First-principles data

compound	functional	remark	result
the reaction CH3CCH* → CH3CC* + H* on Ru/Si-terminated CsCl-type RuSi(110)	harmonic transition-state theory on r2SCAN+rVV10//rev-vdW-DF2	the same calculation in rev-vdW-DF2 missed its lab check on barriers	lg(k_fwd/s⁻¹) at 200 °C 5.4; lg(k_fwd/s⁻¹) at 300 °C 6.8; lg(k_fwd/s⁻¹) at 400 °C 7.9; log10 of the backward rate constant in site⁻¹ s⁻¹ at 300 °C and unit coverages 6.8; common logarithm of the reaction probability per molecule striking the surface from the gas at 300 °C 0.0
reaction Ti(CH3CH(CH3)OH)(CH3CH(CH3)O)3N* → Ti(CH3CH(CH3)O)3N* + CH3CH(CH3)OH* on N/Ti-terminated TiN(100)	harmonic transition-state theory on RPBE//rev-vdW-DF2	-	lg(k_fwd/s⁻¹) at 200 °C 11.7; lg(k_fwd/s⁻¹) at 300 °C 12.0; lg(k_fwd/s⁻¹) at 400 °C 12.3; log10 of the backward rate constant in site⁻¹ s⁻¹ at 300 °C and unit coverages 9.2
surface reaction H2* + Cl* → HCl* + H* on the Ru(0001) surface	harmonic transition-state theory on r2SCAN+rVV10//rev-vdW-DF2	the same calculation in rev-vdW-DF2 missed its lab check on barriers; probably too high; only an estimate, as no saddle converged	log10 of the forward rate constant in site⁻¹ s⁻¹ at 200 °C and unit coverages -2.9; log10 of the forward rate constant in site⁻¹ s⁻¹ at 300 °C and unit coverages 0.2; log10 of the forward rate constant in site⁻¹ s⁻¹ at 400 °C and unit coverages 2.3; log10 of the backward rate constant in site⁻¹ s⁻¹ at 300 °C and unit coverages 11.7
the reaction SiN* → N* + Si* on Rh(211)	harmonic transition-state theory on optB88-vdW//rev-vdW-DF2	the same calculation in rev-vdW-DF2 missed its lab check on barriers	lg(k_fwd/s⁻¹) at 200 °C 5.0; lg(k_fwd/s⁻¹) at 300 °C 6.4; lg(k_fwd/s⁻¹) at 400 °C 7.4; log10 of the backward rate constant in site⁻¹ s⁻¹ at 300 °C and unit coverages 1.6
the reaction SiHCl3* → SiHCl2* + Cl* on Si-terminated MnP-type RhSi(011) (axes b < a < c)	harmonic transition-state theory on optB88-vdW//rev-vdW-DF2	the same calculation in rev-vdW-DF2 missed its lab check on barriers; the path may rise further; only an estimate, as no saddle converged	lg(k_fwd/s⁻¹) at 200 °C 10.4; lg(k_fwd/s⁻¹) at 300 °C 10.7; lg(k_fwd/s⁻¹) at 400 °C 10.9; log10 of the backward rate constant in site⁻¹ s⁻¹ at 300 °C and unit coverages -0.8; common logarithm of the reaction probability per molecule striking the surface from the gas at 300 °C -0.6
dissociation of adsorbed CH3CHO into CH3CO* and H* on Si-terminated CoSi2(111)	harmonic transition-state theory on r2SCAN+rVV10//rev-vdW-DF2	the same calculation in rev-vdW-DF2 missed its lab check on barriers	lg(k_fwd/s⁻¹) at 200 °C 7.7; lg(k_fwd/s⁻¹) at 300 °C 8.6; lg(k_fwd/s⁻¹) at 400 °C 9.3; log10 of the backward rate constant in site⁻¹ s⁻¹ at 300 °C and unit coverages 4.1; common logarithm of the reaction probability per molecule striking the surface from the gas at 300 °C 0.0
CH3CH2C(O)CHCHCHCH* → CH3CH2C(O)CHCHCCH* + H* on Mo(110)	harmonic transition-state theory on r2SCAN+rVV10//rev-vdW-DF2	the same calculation in rev-vdW-DF2 missed its lab check on barriers	lg(k_fwd/s⁻¹) at 200 °C 10.2; lg(k_fwd/s⁻¹) at 300 °C 10.7; lg(k_fwd/s⁻¹) at 400 °C 11.1; log10 of the backward rate constant in site⁻¹ s⁻¹ at 300 °C and unit coverages 3.6
surface reaction Mo(NH2)Br(ads) → Mo(NH)Br(ads) + H(ads) on the Mo/N-terminated (001) plane of β-Mo2N	harmonic transition-state theory on RPBE//rev-vdW-DF2	the program warned about an electronic state	lg(k_fwd/s⁻¹) at 200 °C 1.6; lg(k_fwd/s⁻¹) at 300 °C 3.7; lg(k_fwd/s⁻¹) at 400 °C 5.1
the reaction Al(C2H5)3Cl* → Al(C2H5)3* + Cl* on Al/Ni-terminated NiAl(110)	harmonic transition-state theory on RPBE//rev-vdW-DF2	only an estimate, as no saddle converged	lg(k_fwd/s⁻¹) at 200 °C 9.3; lg(k_fwd/s⁻¹) at 300 °C 10.1; lg(k_fwd/s⁻¹) at 400 °C 10.6; log10 of the backward rate constant in site⁻¹ s⁻¹ at 300 °C and unit coverages 11.1
CH2CHCHCH2* → CH2CHCCH2* + H* on Ir(111)	harmonic transition-state theory on rev-vdW-DF2	this method missed its lab check on barriers	lg(k_fwd/s⁻¹) at 200 °C 11.4; lg(k_fwd/s⁻¹) at 300 °C 11.7; lg(k_fwd/s⁻¹) at 400 °C 11.9; log10 of the backward rate constant in site⁻¹ s⁻¹ at 300 °C and unit coverages 7.5; common logarithm of the reaction probability per molecule striking the surface from the gas at 300 °C 0.0
TiSi(210) surface reaction SiHI* → SiI* + H* (Si-terminated slab, cell edges b < c < a)	harmonic transition-state theory on r2SCAN+rVV10//rev-vdW-DF2	the same calculation in rev-vdW-DF2 missed its lab check on barriers	lg(k_fwd/s⁻¹) at 200 °C 8.7; lg(k_fwd/s⁻¹) at 300 °C 9.6; lg(k_fwd/s⁻¹) at 400 °C 10.2; log10 of the backward rate constant in site⁻¹ s⁻¹ at 300 °C and unit coverages 11.8
CH3Cl_ads → CH3_ads + Cl_ads on aluminum-terminated theta-phase CuAl2(001)	harmonic transition-state theory on optB88-vdW//rev-vdW-DF2	the same calculation in rev-vdW-DF2 missed its lab check on barriers	lg(k_fwd/s⁻¹) at 200 °C 9.7; lg(k_fwd/s⁻¹) at 300 °C 10.3; lg(k_fwd/s⁻¹) at 400 °C 10.8; log10 of the backward rate constant in site⁻¹ s⁻¹ at 300 °C and unit coverages -8.2; common logarithm of the reaction probability per molecule striking the surface from the gas at 300 °C -1.3
conversion of surface-bound cyclo[C(O)CCHCHCHCHCHCH] to cyclo[C(O)CCCHCHCHCHCH] by O adatoms, with OH* as co-product, on Cu(111)	harmonic transition-state theory on r2SCAN+rVV10//rev-vdW-DF2	the same calculation in rev-vdW-DF2 missed its lab check on barriers	log10 of the forward rate constant in site⁻¹ s⁻¹ at 200 °C and unit coverages 0.7; log10 of the forward rate constant in site⁻¹ s⁻¹ at 300 °C and unit coverages 3.0; log10 of the forward rate constant in site⁻¹ s⁻¹ at 400 °C and unit coverages 4.7; log10 of the backward rate constant in site⁻¹ s⁻¹ at 300 °C and unit coverages 2.4
C2H6(ads) → C2H5(ads) + H(ads) on Ni-terminated δ-Ni2Si(100) (axes b < a < c)	harmonic transition-state theory on optB88-vdW//rev-vdW-DF2	the same calculation in rev-vdW-DF2 missed its lab check on barriers	lg(k_fwd/s⁻¹) at 200 °C 4.5; lg(k_fwd/s⁻¹) at 300 °C 5.9; lg(k_fwd/s⁻¹) at 400 °C 6.9; log10 of the backward rate constant in site⁻¹ s⁻¹ at 300 °C and unit coverages 9.2; common logarithm of the reaction probability per molecule striking the surface from the gas at 300 °C -5.5
the reaction N(CH3)2* → CH3NCH2* + H* on Si-terminated IrSi(011) (axes b < a < c)	harmonic transition-state theory on r2SCAN+rVV10//rev-vdW-DF2	the same calculation in rev-vdW-DF2 missed its lab check on barriers	lg(k_fwd/s⁻¹) at 200 °C 6.4; lg(k_fwd/s⁻¹) at 300 °C 7.4; lg(k_fwd/s⁻¹) at 400 °C 8.1; log10 of the backward rate constant in site⁻¹ s⁻¹ at 300 °C and unit coverages 8.4
the reaction MoCl5* → MoCl4* + Cl* on Si-terminated hexagonal MoSi2(10-11)	harmonic transition-state theory on rev-vdW-DF2	this method missed its lab check on barriers; the surface itself rearranges; it probably has a faster way to split	lg(k_fwd/s⁻¹) at 200 °C 10.5; lg(k_fwd/s⁻¹) at 300 °C 11.0; lg(k_fwd/s⁻¹) at 400 °C 11.3; log10 of the backward rate constant in site⁻¹ s⁻¹ at 300 °C and unit coverages 5.0; common logarithm of the reaction probability per molecule striking the surface from the gas at 300 °C 0.0
the reaction SiCl2N(CH3)2* → N(CH3)2* + SiCl2* on Si/Ti-terminated C54-TiSi2(131) (axes a < b < c)	harmonic transition-state theory on rev-vdW-DF2	this method missed its lab check on barriers	lg(k_fwd/s⁻¹) at 200 °C 3.3; lg(k_fwd/s⁻¹) at 300 °C 5.1; lg(k_fwd/s⁻¹) at 400 °C 6.3; log10 of the backward rate constant in site⁻¹ s⁻¹ at 300 °C and unit coverages -1.1
the reaction SiH3* → SiH2* + H* on Si/Ti-terminated Ti5Si3(0001)	harmonic transition-state theory on rev-vdW-DF2	this method missed its lab check on barriers; the program warned about an electronic state	lg(k_fwd/s⁻¹) at 200 °C 7.5; lg(k_fwd/s⁻¹) at 300 °C 8.4; lg(k_fwd/s⁻¹) at 400 °C 9.1; log10 of the backward rate constant in site⁻¹ s⁻¹ at 300 °C and unit coverages 2.7
dissociation of adsorbed CH3CH2CH into CH3CH2C* and H* on Al-terminated Al3Ta(110)	harmonic transition-state theory on optB88-vdW//rev-vdW-DF2	the same calculation in rev-vdW-DF2 missed its lab check on barriers	lg(k_fwd/s⁻¹) at 200 °C 4.6; lg(k_fwd/s⁻¹) at 300 °C 6.1; lg(k_fwd/s⁻¹) at 400 °C 7.2; log10 of the backward rate constant in site⁻¹ s⁻¹ at 300 °C and unit coverages 10.0
loss of one H atom from adsorbed CoH(PF3)2 to the Al/Co-terminated CoAl(110) surface, leaving Co(PF3)2* and H*	harmonic transition-state theory on RPBE//rev-vdW-DF2	the saddle has no imaginary mode on a rigid slab	lg(k_fwd/s⁻¹) at 200 °C 9.6; lg(k_fwd/s⁻¹) at 300 °C 10.1; lg(k_fwd/s⁻¹) at 400 °C 10.4; log10 of the backward rate constant in site⁻¹ s⁻¹ at 300 °C and unit coverages 8.2
CHCHCCHCH* → CHCHCCHC* + H* on Ni(111)	harmonic transition-state theory on r2SCAN+rVV10//rev-vdW-DF2	the same calculation in rev-vdW-DF2 missed its lab check on barriers	lg(k_fwd/s⁻¹) at 200 °C 6.3; lg(k_fwd/s⁻¹) at 300 °C 7.5; lg(k_fwd/s⁻¹) at 400 °C 8.4; log10 of the backward rate constant in site⁻¹ s⁻¹ at 300 °C and unit coverages 8.1
decomposition of adsorbed Al(CH3CH(CH2)CH3)3Br to adsorbed Al(CH3CH(CH2)CH3)3 and adsorbed Br on Al3Sc(111) terminated by both Al and Sc	harmonic transition-state theory on RPBE//rev-vdW-DF2	only an estimate, as no saddle converged	lg(k_fwd/s⁻¹) at 200 °C 12.3; lg(k_fwd/s⁻¹) at 300 °C 12.4; lg(k_fwd/s⁻¹) at 400 °C 12.5; log10 of the backward rate constant in site⁻¹ s⁻¹ at 300 °C and unit coverages 9.0
decomposition of surface-bound Al(C2H5)2(CH3) to surface-bound Al(C2H5)2 and CH3 on aluminum-terminated Al3Ti(110)	harmonic transition-state theory on rev-vdW-DF2	this method missed its lab check on barriers	lg(k_fwd/s⁻¹) at 200 °C 12.4; lg(k_fwd/s⁻¹) at 300 °C 12.4; lg(k_fwd/s⁻¹) at 400 °C 12.4; log10 of the backward rate constant in site⁻¹ s⁻¹ at 300 °C and unit coverages 9.9; common logarithm of the reaction probability per molecule striking the surface from the gas at 300 °C 0.0
dissociation of adsorbed CH3CHCH2 into CH3CHCH* and H* on Si-terminated TaSi2(10-12)	harmonic transition-state theory on RPBE//rev-vdW-DF2	-	lg(k_fwd/s⁻¹) at 200 °C 6.4; lg(k_fwd/s⁻¹) at 300 °C 7.6; lg(k_fwd/s⁻¹) at 400 °C 8.5; log10 of the backward rate constant in site⁻¹ s⁻¹ at 300 °C and unit coverages 5.3; common logarithm of the reaction probability per molecule striking the surface from the gas at 300 °C -9.4
the reaction SiH2I2* → SiHI2* + H* on Si-terminated tetragonal WSi2(112)	harmonic transition-state theory on RPBE//rev-vdW-DF2	the reactant is unbound in this method, so this means little	lg(k_fwd/s⁻¹) at 200 °C 10.1; lg(k_fwd/s⁻¹) at 300 °C 10.5; lg(k_fwd/s⁻¹) at 400 °C 10.8
cleavage of adsorbed cyclo[CH(SiCl)CHCHCHCH] into adsorbed cyclopentadienyl and adsorbed SiCl on the Si-terminated Mo3Si(110) surface	harmonic transition-state theory on rev-vdW-DF2	this method missed its lab check on barriers; the barrier may be far too high, as the path may not begin at the reactant's lowest pose	lg(k_fwd/s⁻¹) at 200 °C 5.7; lg(k_fwd/s⁻¹) at 300 °C 7.2; lg(k_fwd/s⁻¹) at 400 °C 8.2; log10 of the backward rate constant in site⁻¹ s⁻¹ at 300 °C and unit coverages 7.1
dissociation of adsorbed CH3CH(CH3)CH3 into CH3C(CH3)CH3* and H* on Al-terminated RuAl(100)	harmonic transition-state theory on r2SCAN+rVV10//rev-vdW-DF2	the same calculation in rev-vdW-DF2 missed its lab check on barriers	lg(k_fwd/s⁻¹) at 200 °C -3.7; lg(k_fwd/s⁻¹) at 300 °C -1.0; lg(k_fwd/s⁻¹) at 400 °C 0.9; log10 of the backward rate constant in site⁻¹ s⁻¹ at 300 °C and unit coverages 2.5; common logarithm of the reaction probability per molecule striking the surface from the gas at 300 °C -13.0
the reaction COOH* → CO2* + H* on Si-terminated PtSi(011) (axes b < a < c)	harmonic transition-state theory on optB88-vdW//rev-vdW-DF2	the same calculation in rev-vdW-DF2 missed its lab check on barriers	lg(k_fwd/s⁻¹) at 200 °C 5.1; lg(k_fwd/s⁻¹) at 300 °C 6.2; lg(k_fwd/s⁻¹) at 400 °C 6.9; log10 of the backward rate constant in site⁻¹ s⁻¹ at 300 °C and unit coverages 1.0
the reaction NiCp(NO)* + H* → Ni(NO)* + CpH* on Si-terminated NiSi2(111)	harmonic transition-state theory on rev-vdW-DF2	this method missed its lab check on barriers; a much lower path may exist	log10 of the forward rate constant in site⁻¹ s⁻¹ at 200 °C and unit coverages -1.9; log10 of the forward rate constant in site⁻¹ s⁻¹ at 300 °C and unit coverages 1.0; log10 of the forward rate constant in site⁻¹ s⁻¹ at 400 °C and unit coverages 3.0; log10 of the backward rate constant in site⁻¹ s⁻¹ at 300 °C and unit coverages -1.3
loss of one F atom from adsorbed SiCl3F to the Co/Si-terminated CoSi(100) surface, leaving SiCl3* and F*	harmonic transition-state theory on r2SCAN+rVV10//rev-vdW-DF2	the same calculation in rev-vdW-DF2 missed its lab check on barriers; DFT didn't follow the whole path; the slab's lower magnetic state isn't used	lg(k_fwd/s⁻¹) at 200 °C 8.5; lg(k_fwd/s⁻¹) at 300 °C 9.2; lg(k_fwd/s⁻¹) at 400 °C 9.7; log10 of the backward rate constant in site⁻¹ s⁻¹ at 300 °C and unit coverages 2.8; common logarithm of the reaction probability per molecule striking the surface from the gas at 300 °C -1.5